First-principles data

Formula	Space group	Theory	Remark	Formation energy per atom [eV atom⁻¹]	measured
CsScBr3	P63/mmc	DFT-PBE	doubtful: it includes the strain energy of another functional's geometry	-1.76	-
PtCu3Al8	C222	DFT-PBE	-	-0.30	-
Sn2S2TeSe	P3m1	DFT (r2SCAN)	doubtful: it includes the strain energy of another functional's geometry	-0.32	-
Sc2FeSe4	Fd-3m	DFT-PBE	-	-1.20	-
MgPr2Ni9	R3m	DFT-PBE	-	-0.28	-
TiNbSi2	Pmmm	PET-MAD-S 1.6 (machine-learned potential)	-	-0.43	-
Sc3InGa2N6	P3m1	PET-OMat-S+D3(BJ) (machine-learned potential)	-	-1.07	-
LaIrGe	I41md	DFT (r2SCAN)	-	-0.94	-
BaPbSn2O6	P4/mmm	PBEsol+D3(BJ)	doubtful: it includes the strain energy of another functional's geometry	-2.00	-
ZrSiO4	P4/mmm	MACE-MPA-0 (machine-learned potential)	-	-2.46	ZrSiO4 (zircon, I41/amd): formation enthalpy = -2031.5 kJ/mol (298 K)
ZrP2 (zirconium diphosphide)	P6/mmm	DFT-PBEsol	-	-0.47	-
HfSSe	P3m1	rev-vdW-DF2	-	-1.57	-
Mo2SSe2Te	Pm	DFT (r2SCAN)	doubtful: it includes the strain energy of another functional's geometry	-0.68	-
AlW	P3m1	DFT-PBE	doubtful: it includes the strain energy of another functional's geometry	0.15	-
CaZn3O4	Pm	DFT-PBE	-	-1.74	-
CuIn	Imma	DFT-PBEsol	-	0.08	-